Simulation summary

formula & space group & method & result \\
\hline
Ba$_{2}$MgAu$_{4}$Si$_{3}$ & P-4m2, no. 115 & r²SCAN & states at the Fermi level per eV per atom of its element (Ba 5d) 0.45; states at the Fermi level per eV per atom of its element (Au 5d) 0.10; states at the Fermi level per eV per atom of its element (Si 3p) 0.47 \\
Mg$_{3}$AuIn & Pm-3m, no. 221 & r²SCAN & states at the Fermi level per eV per atom of its element (Au 5d) 0.049; states at the Fermi level per eV per atom of its element (In 5s) 0.068; states at the Fermi level per eV per atom of its element (In 5p) 0.49 \\
Ca$_{2}$RhAg$_{3}$ & R-3m, no. 166 & r²SCAN & states at the Fermi level per eV per atom of its element (Ca 3d) 0.25; states at the Fermi level per eV per atom of its element (Rh 4d) 0.40; states at the Fermi level per eV per atom of its element (Ag 4d) 0.042 \\
Rb$_{2}$Co$_{2}$NpS$_{4}$ & C2/m, no. 12 & r²SCAN & states at the Fermi level per eV per atom of its element (Co 3d) 0.51; states at the Fermi level per eV per atom of its element (Np 6d) 0.093; states at the Fermi level per eV per atom of its element (Np 5f) 0.55; states at the Fermi level per eV per atom of its element (S 3p) 0.057 \\
HoNiGe & Pnma, no. 62 & r²SCAN & states at the Fermi level per eV per atom of its element (Ho 5d) 0.48; states at the Fermi level per eV per atom of its element (Ni 3d) 0.61; states at the Fermi level per eV per atom of its element (Ge 4s) 0.019; states at the Fermi level per eV per atom of its element (Ge 4p) 0.41 \\
Mg2Ru5B4 & Pbam & r²SCAN & states at the Fermi level per eV per atom of its element (Ru 4d) 0.78; states at the Fermi level per eV per atom of its element (B 2p) 0.093 \\
Mg$_{5}$Pd$_{6}$Bi & Cmmm, no. 65 & r²SCAN & states at the Fermi level per eV per atom of its element (Pd 4d) 0.21; states at the Fermi level per eV per atom of its element (Bi 6s) 0.079; states at the Fermi level per eV per atom of its element (Bi 6p) 0.56 \\
MnNi$_{2}$ & Cmcm, no. 63 & r²SCAN & states at the Fermi level per eV per atom of its element (Mn 3d) 0.30; states at the Fermi level per eV per atom of its element (Ni 3d) 0.52 \\
ordered V$_{2}$W$_{2.5}$Mo$_{0.5}$ & C2/m, no. 12 & r²SCAN & states at the Fermi level per eV per atom of its element (V 3d) 0.80; states at the Fermi level per eV per atom of its element (W 5d) 0.32; states at the Fermi level per eV per atom of its element (Mo 4d) 0.35 \\
Ba$_{4}$ZnO & Cmcm, no. 63 & r²SCAN & states at the Fermi level per eV per atom of its element (Ba 5d) 0.60; states at the Fermi level per eV per atom of its element (Zn 3d) 0.002; states at the Fermi level per eV per atom of its element (O 2p) 0.039 \\
Ta$_{2}$CuAu & P4mm, no. 99 & r²SCAN & states at the Fermi level per eV per atom of its element (Ta 5d) 0.93; states at the Fermi level per eV per atom of its element (Cu 3d) 0.13; states at the Fermi level per eV per atom of its element (Au 5d) 0.12 \\
La3Pd3Ge8 & C2/m & r²SCAN & states at the Fermi level per eV per atom of its element (La 5d) 0.32; states at the Fermi level per eV per atom of its element (La 4f) 0.10; states at the Fermi level per eV per atom of its element (Pd 4d) 0.21; states at the Fermi level per eV per atom of its element (Ge 4s) 0.057; states at the Fermi level per eV per atom of its element (Ge 4p) 0.30 \\